Computed values

neutral Mn atom interacting with a neutral Ru atom in vacuum, ruthenium projectile, manganese target at rest, energies in the laboratory system, classical scattering by the repulsive branch of the lowest state identified; scalar-relativistic r2SCAN (remark: not checked against measurements); stopping cross section due to elastic nuclear collisions at 284 eV 464 eV Å²; stopping cross section due to elastic nuclear collisions at 852 eV 912 eV Å²; stopping cross section due to elastic nuclear collisions at 2840 eV 1760 eV Å²; stopping cross section due to elastic nuclear collisions at 8519 eV 2800 eV Å²
an isolated pair of neutral S and Zr atoms, lowest electronic state found, classical scattering by the repulsive part of the potential, Zr striking S at rest, by laboratory energy; scalar-relativistic r2SCAN (remark: not checked against measurements); stopping cross section due to elastic nuclear collisions at 385 eV 584 eV Å²; stopping cross section due to elastic nuclear collisions at 1154 eV 1060 eV Å²; stopping cross section due to elastic nuclear collisions at 3845 eV 1710 eV Å²; stopping cross section due to elastic nuclear collisions at 11536 eV 2470 eV Å²